First-principles data

PBEsol gives Pt<sub>4</sub>CuAg (I-4m2) an energy of mixing from Pt2Ag and Pt2Cu in the Fd-3m structure of 4.252 meV/atom.
HSEsol+SOC gives Pt<sub>8</sub>Cu<sub>3</sub>Ag (P-4m2) (remark: doubtful: it includes the strain energy of another functional's geometry) an energy of mixing from Pt2Ag and Pt2Cu in the Fd-3m structure of 2.384 meV/atom.